MoSeTe (P-3m1), isolated sheet, 3 ML by RPBE (remark: doubtful) → VBM depth below vacuum 4.7 eV
Bi2Te3-type indium(III) telluride, (11-20) surface plane, 8.6 Å thick layer by PBE → VBM depth below vacuum 4.9 eV
ScSbSeTe2, neutral Te-on-Sb antisite in a sheet, 35-atom cell by PBEsol (remark: doubtful) → VBM depth below vacuum 4.7 eV
gallium telluride (R3m), isolated sheet, 2 ML by HSE06@PBE (remark: doubtful) → VBM depth below vacuum 5.1 eV [experimental value: GaTe (C2/m): ionisation energy = 4.95 eV]
CaH4CdO4 (P2/m), isolated sheet, layer number N = 1 by HSE06@PBE → VBM depth below vacuum 5.9 eV
BN (Fmm2), sheet, 1 layer by revPBE → VBM depth below vacuum 5.7 eV
yttrium niobate (P2/c), (001) surface plane, 10.5 Å thick layer by PBE0@PBE → VBM depth below vacuum 8.8 eV
B2 potassium chloride (Pm-3m), (110) surface plane, 10.6 Å thick layer by r²SCAN+D4 → VBM depth below vacuum 5.8 eV [experimental value: KCl (Fm-3m): ionisation energy = 8.72 eV (photoelectric threshold)]
4H-silicon carbide (P63mc), (10-10) surface plane, H-capped slab of thickness 10.7 Å by r²SCAN+rVV10 → VBM depth below vacuum 5.2 eV
ordered AlAs0.5Sb0.5 (R3m), (11-20) surface plane, 10.5 Å thick layer by PBEsol+D3(BJ) → VBM depth below vacuum 5.0 eV
wurtzite magnesium telluride, (10-10) surface plane, 11.9 Å thick layer by PBEsol → VBM depth below vacuum 5.9 eV
SrMg2N2 (P-3m1), (11-20) surface plane, 7.3 Å thick layer by rSCAN → VBM depth below vacuum 3.5 eV
HfSSe (Cm), isolated sheet, 2 ML by PBE0@PBE → VBM depth below vacuum 6.6 eV
ordered Zr0.5Ti0.5O2 (C2), (100) surface plane, 9.7 Å thick layer by PBE → VBM depth below vacuum 7.6 eV
rock-salt silver chloride (Fm-3m), (001) surface plane, 11.2 Å thick layer by PBEsol → VBM depth below vacuum 5.6 eV [experimental value: AgCl (Fm-3m): ionisation energy = 7.55 eV (UPS)]
wurtzite AlAs (P63mc), (11-20) surface, 4.0 Å film by PBE0@PBE → VBM depth below vacuum 6.5 eV [experimental value: AlAs (F-43m): ionisation energy = 6 eV]
Ba2ZrS4 (I4/mmm), (100) surface plane, 12.3 Å thick layer by HSE06@PBE → VBM depth below vacuum 5.1 eV
galena (lead sulfide) (Fm-3m), (001) surface plane, 8.9 Å thick layer by PBE → VBM depth below vacuum 4.3 eV [experimental value: PbS (Fm-3m): ionisation energy = 5 eV (photoemission threshold)]
Bi4S3Se3, sheet by rVV10 → VBM depth below vacuum 5.5 eV
KAuS (Cmcm), (100) surface plane, 12.5 Å thick layer by HSE06@PBE → VBM depth below vacuum 5.1 eV
hafnium silicate (Cmmm), (010) surface plane, 13.0 Å thick layer by PBEsol → VBM depth below vacuum 7.2 eV
tetragonal silver indium selenide, (110) surface plane, 4.4 Å thick layer by HSE06 → VBM depth below vacuum 6.5 eV
potassium hexafluorosilicate, (110) surface slab, ≈12 Å thick, F → H substitution at the outermost F sites by PBE → VBM depth below vacuum 5.9 eV
ordered AlSe0.5S0.5 (Pmn21), (100) surface plane, 5.6 Å thick layer by LDA → VBM depth below vacuum 5.2 eV